First-principles data

formula & space group & method & result \\
\hline
Cs$_3$TlFe$_2$Cl$_8$ & C2 & r2SCAN+U+rVV10 & number of electrons in occupied 5p states per Cs atom 6.0; centroid of the occupied Cs 5p PDOS (E$_{VBM}$ = 0) -7.32 eV; number of electrons in occupied 6s states per Tl atom 1.9; centroid of the occupied Tl 6s PDOS (E$_{VBM}$ = 0) -3.67 eV; number of electrons in occupied 6p states per Tl atom 0.8; number of electrons in occupied 3d states per Fe atom 6.2 \\
Fe$_3$Co$_5$ & Im-3m & DFT (r2SCAN) & number of electrons in occupied 3d states per Fe atom 6.7; centre of gravity of the occupied Fe 3d states with respect to the Fermi energy -3.46 eV; number of electrons in occupied 3d states per Co atom 7.7; centre of gravity of the occupied Co 3d states with respect to the Fermi energy -3.12 eV \\
Rb3NiH5 & P4/mbm & DFT (r2SCAN) & number of electrons in occupied 4p states per Rb atom 6.0; centroid of the occupied Rb 4p PDOS (E$_{VBM}$ = 0) -11.49 eV; number of electrons in occupied 3d states per Ni atom 8.9; centroid of the occupied Ni 3d PDOS (E$_{VBM}$ = 0) -0.69 eV; number of electrons in occupied 1s states per H atom 1.5; centroid of the occupied H 1s PDOS (E$_{VBM}$ = 0) -2.71 eV \\
HfRhPdZn & I-4m2 & DFT (r2SCAN) & number of electrons in occupied 5d states per Hf atom 3.0; centre of gravity of the occupied Hf 5d states with respect to the Fermi energy -3.09 eV; number of electrons in occupied 4d states per Rh atom 8.5; centre of gravity of the occupied Rh 4d states with respect to the Fermi energy -2.77 eV; number of electrons in occupied 4d states per Pd atom 9.2; centre of gravity of the occupied Pd 4d states with respect to the Fermi energy -3.99 eV \\